## the reaction CCH2CHC* + O* → CCHCHC* + OH* on Ir(111)
harmonic transition-state theory on r²SCAN+rVV10//rev-vdW-DF2 results
remark: the same calculation in rev-vdW-DF2 missed its lab check on barriers
log10 of the forward rate constant in site⁻¹ s⁻¹ at 200 °C and unit coverages: -2.4
log10 of the forward rate constant in site⁻¹ s⁻¹ at 300 °C and unit coverages: 0.4
log10 of the forward rate constant in site⁻¹ s⁻¹ at 400 °C and unit coverages: 2.3
log10 of the site-normalized backward rate constant in s⁻¹ at unit coverages, 300 °C: 0.5